First-principles data

We ran r2SCAN with HSE06's shift on amorphous Ge22S65Se13 (remark: a learned potential made the glass) and found that its index of refraction (n) for 1550 nm light is 2.102.

When glassy GeTeSe (atomic ratio Ge:Te:Se = 17:35:48) is calculated with r2SCAN with HSE06's shift (remark: a learned potential made the glass), the index of refraction (n) for 1550 nm light is 3.294.

When glassy InSbTe (atomic ratio In:Sb:Te = 18:42:40) is calculated with r2SCAN with HSE06's shift (remark: a learned potential made the glass), the index of refraction (n) for 1550 nm light is 5.444.

We ran r2SCAN with HSE06's shift on glassy GeSiS (atomic ratio Ge:Si:S = 30:38:32) (remark: a learned potential made the glass) and found that its index of refraction (n) for 1550 nm light is 3.220.

When glassy GeAsTeSe (atomic ratio Ge:As:Te:Se = 32:27:27:14) is calculated with r2SCAN with HSE06's shift (remark: a learned potential made the glass), the index of refraction (n) for 1550 nm light is 3.900.

When amorphous Sb19As12Te38Se31 is calculated with r2SCAN with HSE06's shift (remark: a learned potential made the glass), the index of refraction (n) for 1550 nm light is 4.041.

We ran r2SCAN with HSE06's shift on glassy GeAsTeSe (atomic ratio Ge:As:Te:Se = 25:14:18:43) (remark: a learned potential made the glass) and found that its index of refraction (n) for 1550 nm light is 3.075.

When amorphous Ge44Sb20S36 is calculated with r2SCAN with HSE06's shift (remark: a learned potential made the glass), the index of refraction (n) for 1550 nm light is 4.100.

When amorphous Si21Sb20Te37Se22 is calculated with r2SCAN with HSE06's shift (remark: a learned potential made the glass), the index of refraction (n) for 1550 nm light is 3.043.

When glassy GeTeSe (atomic ratio Ge:Te:Se = 20:58:22) is calculated with r2SCAN with HSE06's shift (remark: a learned potential made the glass), the index of refraction (n) for 1550 nm light is 3.974.

We ran r2SCAN with HSE06's shift on glassy InGeTeSe (atomic ratio In:Ge:Te:Se = 18:5:54:23) (remark: a learned potential made the glass) and found that its index of refraction (n) for 1550 nm light is 4.011.

When glassy GeTeSe (atomic ratio Ge:Te:Se = 37:29:34) is calculated with r2SCAN with HSE06's shift (remark: a learned potential made the glass), the index of refraction (n) for 1550 nm light is 3.295.

We ran r2SCAN with HSE06's shift on glassy GeSbSe (atomic ratio Ge:Sb:Se = 9:17:74) (remark: a learned potential made the glass) and found that its index of refraction (n) for 1550 nm light is 2.899.

When amorphous Ge39Te50S11 is calculated with r2SCAN with HSE06's shift (remark: a learned potential made the glass), the index of refraction (n) for 1550 nm light is 4.014.

We ran r2SCAN with HSE06's shift on glassy GeTeSe (atomic ratio Ge:Te:Se = 10:77:13) (remark: a learned potential made the glass) and found that its index of refraction (n) for 1550 nm light is 4.298.

We ran r2SCAN with HSE06's shift on amorphous Ge27Te39Se34 (remark: a learned potential made the glass) and found that its index of refraction (n) for 1550 nm light is 3.240.

We ran r2SCAN with HSE06's shift on glassy AsSbSe (atomic ratio As:Sb:Se = 30:38:32) (remark: a learned potential made the glass) and found that its index of refraction (n) for 1550 nm light is 4.481.

When glassy GaGeTeSe (atomic ratio Ga:Ge:Te:Se = 15:50:27:8) is calculated with r2SCAN with HSE06's shift (remark: a learned potential made the glass), the index of refraction (n) for 1550 nm light is 4.369.

When amorphous As50Ge17Se33 is calculated with r2SCAN with HSE06's shift (remark: a learned potential made the glass), the index of refraction (n) for 1550 nm light is 3.344.

When glassy GeSbTeSe (atomic ratio Ge:Sb:Te:Se = 13:8:20:59) is calculated with r2SCAN with HSE06's shift (remark: a learned potential made the glass), the index of refraction (n) for 1550 nm light is 3.068.

When amorphous Si27Ge25Se30Te18 is calculated with r2SCAN with HSE06's shift (remark: a learned potential made the glass), the index of refraction (n) for 1550 nm light is 3.161.

We ran r2SCAN with HSE06's shift on amorphous Ge49Se22S18Te11 (remark: a learned potential made the glass) and found that its index of refraction (n) for 1550 nm light is 3.608.

We ran r2SCAN with HSE06's shift on amorphous Ge29Sb24As17Se30 (remark: a learned potential made the glass) and found that its index of refraction (n) for 1550 nm light is 4.272.

We ran r2SCAN with HSE06's shift on amorphous Si42As22S36 (remark: a learned potential made the glass) and found that its index of refraction (n) for 1550 nm light is 2.559.

When amorphous As39Se48Te13 is calculated with r2SCAN with HSE06's shift (remark: a learned potential made the glass), the index of refraction (n) for 1550 nm light is 3.136.

When amorphous Ge47Te37Se16 is calculated with r2SCAN with HSE06's shift (remark: a learned potential made the glass), the index of refraction (n) for 1550 nm light is 4.325.

We ran r2SCAN with HSE06's shift on glassy GeSiSe (atomic ratio Ge:Si:Se = 38:25:37) (remark: a learned potential made the glass) and found that its index of refraction (n) for 1550 nm light is 3.393.

When glassy InSiTeSe (atomic ratio In:Si:Te:Se = 14:29:38:19) is calculated with r2SCAN with HSE06's shift (remark: a learned potential made the glass), the index of refraction (n) for 1550 nm light is 2.852.

We ran r2SCAN with HSE06's shift on glassy GaTeSe (atomic ratio Ga:Te:Se = 8:19:73) (remark: a learned potential made the glass) and found that its index of refraction (n) for 1550 nm light is 3.042.

We ran r2SCAN with HSE06's shift on glassy AsSbTe (atomic ratio As:Sb:Te = 20:34:46) (remark: a learned potential made the glass) and found that its index of refraction (n) for 1550 nm light is 5.026.

When glassy SbTeSe (atomic ratio Sb:Te:Se = 48:29:23) is calculated with r2SCAN with HSE06's shift (remark: a learned potential made the glass), the index of refraction (n) for 1550 nm light is 4.707.

When glassy GeSbTe (atomic ratio Ge:Sb:Te = 5:42:53) is calculated with r2SCAN with HSE06's shift (remark: a learned potential made the glass), the index of refraction (n) for 1550 nm light is 5.140.